DFT results

Ag$_2$AlBSe$_4$ (#82) / DFT-r2SCAN / nearest neighbours (B–Se): 2.08 Å / nearest neighbours (Al–Se): 2.40 Å / nearest neighbours (Ag–Se): 2.62 Å
CuNiRhF$_6$ (#102) / r2SCAN+U / nearest neighbours (Ni–F): 1.99 Å / nearest neighbours (Rh–F): 2.02 Å / nearest neighbours (Cu–F): 2.04 Å
PdAuF5 (P-1) / DFT-r2SCAN / nearest neighbours (Au–F): 1.94 Å / nearest neighbours (Pd–F): 2.07 Å
Co$_2$AlSi$_2$ (#164) / DFT-r2SCAN / nearest neighbours (Co–Si): 2.25 Å / nearest neighbours (Co–Al): 2.37 Å
rock-salt EuTe (Fm-3m) / r2SCAN+rVV10 / nearest neighbours (Eu–Te): 3.25 Å
AgBiOTe (#129) / DFT-r2SCAN / nearest neighbours (Bi–O): 2.37 Å / nearest neighbours (Ag–Ag): 2.89 Å / nearest neighbours (Ag–Te): 2.90 Å
ZnSc$_4$N$_3$ (#194) / DFT-r2SCAN / nearest neighbours (Sc–N): 2.18 Å / nearest neighbours (Zn–Sc): 2.99 Å
Y2TeS2 (Immm) / r2SCAN+rVV10 / nearest neighbours (Y–S): 2.71 Å / nearest neighbours (Y–Te): 3.06 Å
Sm(SeO$_3$)Cl (#62) / DFT-r2SCAN / nearest neighbours (Se–O): 1.67 Å / nearest neighbours (Sm–O): 2.27 Å / nearest neighbours (Sm–Cl): 2.79 Å
Cr3BO6 (Pnma) / r2SCAN+U / nearest neighbours (B–O): 1.44 Å / nearest neighbours (Cr–O): 1.89 Å
Ba$_4$YSbO$_8$ (#65) / DFT-r2SCAN / nearest neighbours (Sb–O): 1.98 Å / nearest neighbours (Y–O): 2.22 Å / nearest neighbours (Ba–O): 2.52 Å
Ag$_2$MgSnSe$_4$ (#121) / r2SCAN+rVV10 / nearest neighbours (Sn–Se): 2.55 Å / nearest neighbours (Mg–Se): 2.59 Å / nearest neighbours (Ag–Se): 2.63 Å
Ba$_5$In$_2$O$_2$ (#12) / r2SCAN+rVV10 / nearest neighbours (Ba–O): 2.45 Å / nearest neighbours (In–In): 2.88 Å
CsSmCdTe$_3$ (#63) / r2SCAN+rVV10 / nearest neighbours (Cd–Te): 2.80 Å / nearest neighbours (Sm–Te): 3.16 Å / nearest neighbours (Cs–Te): 3.81 Å
Pb$_5$ZrTi$_4$O$_{15}$ (#35) / DFT-r2SCAN / nearest neighbours (Ti–O): 1.74 Å / nearest neighbours (Zr–O): 1.97 Å / nearest neighbours (Pb–O): 2.47 Å
Ca2CoWO6 (P21/c) / r2SCAN+U / nearest neighbours (W–O): 1.92 Å / nearest neighbours (Co–O): 2.09 Å / nearest neighbours (Ca–O): 2.32 Å
BiAs$_3$S$_6$ (#11) / r2SCAN+rVV10 / nearest neighbours (As–S): 2.24 Å / nearest neighbours (Bi–S): 2.65 Å
AgGaGeSe$_4$ (#82) / r2SCAN+rVV10 / nearest neighbours (Ge–Se): 2.38 Å / nearest neighbours (Ga–Se): 2.41 Å / nearest neighbours (Ag–Se): 2.63 Å
Ba2LaSbO6 (C2/m) / DFT-r2SCAN / nearest neighbours (Sb–O): 2.00 Å / nearest neighbours (La–O): 2.36 Å / nearest neighbours (Ba–O): 2.75 Å
BaSr2S3 (P-3m1) / r2SCAN+rVV10 / nearest neighbours (Sr–S): 3.03 Å / nearest neighbours (Ba–S): 3.15 Å
BaNd2PdO5 (P4/mbm) / DFT-r2SCAN / nearest neighbours (Pd–O): 2.00 Å / nearest neighbours (Nd–O): 2.32 Å / nearest neighbours (Ba–O): 2.96 Å
La-123 (Ba$_2$LaCu$_3$O$_7$) / DFT-r2SCAN / nearest neighbours (Cu–O): 1.84 Å / nearest neighbours (La–O): 2.50 Å / nearest neighbours (Ba–O): 2.77 Å
Y2Cl3 (C2/m) / r2SCAN+rVV10 / nearest neighbours (Y–Cl): 2.69 Å
FeNbTe$_3$ (#11) / r2SCAN+rVV10 / nearest neighbours (Fe–Te): 2.55 Å / nearest neighbours (Nb–Te): 2.77 Å